First-principles data

crystal & symmetry & system & method & result \\
\hline
NaMgSb & P4/nmm & Sc substituting for Mg, 1 in 8 & r2SCAN & a-axis length 4.650 angstrom; c-axis lattice parameter 7.654 angstrom; average bond length at the dopant site (12 nearest neighbors) 3.276 angstrom; ΔV_atom/V_atom 0.606 % \\
nickel indium tantalum oxide (Ni2InTaO6) & R3, No. 146 & selenium replacing oxygen (site 1 of 2), on 1 of 24 sublattice sites & r²SCAN+rVV10 & total magnetization of the cell 0.000 Bohr magnetons; largest atomic spin magnetic moment 1.651 Bohr magnetons \\